Calculated properties

Al2Ga3Y [P-3m1, #164], neutral Ga vacancy (14-fold site), supercell of 36 atoms; PBEsol; density of states within about 0.4 eV of the Fermi level 0.365 states/eV per atom
4Hb-tantalum diselenide, Y incorporated on the Ta sublattice (site 2 of 2), substitution level 1/12; r²SCAN; density of states within about 0.4 eV of the Fermi level 0.509 states/eV per atom
TiTa2AlC2 [P63/mmc], Si substituting for Al, 1 in 8; HSE06; density of states within about 0.4 eV of the Fermi level 0.235 states/eV per atom
ZnCa3O [R-3m, #166], N incorporated on the O sublattice, substitution level 1/7; LDA; density of states within about 0.4 eV of the Fermi level 0.642 states/eV per atom
Co9V2Ti [P4/mmm, #123], Nb incorporated on the vanadium sublattice, substitution level 1/8; r²SCAN; density of states within about 0.4 eV of the Fermi level 0.908 states/eV per atom
Sr2Au [I4/mcm], Li substituting for Au, 1 in 8; BEEF-vdW; density of states within about 0.4 eV of the Fermi level 0.816 states/eV per atom
Sc5P4O [I4, #79], vanadium incorporated on the Sc sublattice (13-fold site), substitution level 1/15; PBEsol; density of states within about 0.4 eV of the Fermi level 0.281 states/eV per atom; spin polarisation near the Fermi level 22.24 %; net spin moment of the cell 2.145 μB; largest spin moment on one atom 1.642 μB
CaCuO2 [P4/mmm], Mg substituting for Cu, 25% Mg; HSE06; density of states within about 0.4 eV of the Fermi level 0.132 states/eV per atom
ordered Zr0.5Ti0.5N [P3m1, #156]; r²SCAN; density of states within about 0.4 eV of the Fermi level 0.362 states/eV per atom
LaCo3CuC [P6/mmm], N substituting for C, 1 in 6; BEEF-vdW; density of states within about 0.4 eV of the Fermi level 0.814 states/eV per atom
Pd4Si [Fdd2, #43], Sn incorporated on the Si sublattice, substitution level 1/6; HSE06 (remark: doubtful: the cell isn't fully relaxed); density of states within about 0.4 eV of the Fermi level 0.326 states/eV per atom
YNiP2 [I-4m2]; HSE06; density of states within about 0.4 eV of the Fermi level 0.252 states/eV per atom